1. Si-terminated C54-TiSi2(111) with subsurface interstitial O, axes a < b < c, the most weakly bound atom of an adsorbed layer of 4.4 O atoms/nm² (3 per cell), with the others left on the surface, most stable site up to 2.15 Å deep: rev-vdW-DF2 (remark: this method missed its lab check on pure metals; the clean surface is partly reconstructed; metastable, as a structure with a displaced host atom lies lower) energy with respect to surface-adsorbed O 1.30 eV
2. Si–Cl cleavage of SiCl3-Cl by F⁻ (in water), 3 additional explicit water molecules, 1 M etchant, associative mechanism: PBE0-D3(BJ)/SMD//B3LYP-D4 (remark: this method missed its lab check) relative Gibbs energy of the pre-reactive complex (25 °C, separated reactants as zero) 39.0 kJ/mol, G_rel of the intermediate (adduct, 25 °C, separated reactants as reference) -26.8 kJ/mol, Gibbs free energy of TS2 (Si–Cl bond cleavage) relative to the separated reactants at 25 °C -13.2 kJ/mol, Gibbs energy ΔG of the post-reactive complex relative to the reactants at infinite separation (25 °C) -64.5 kJ/mol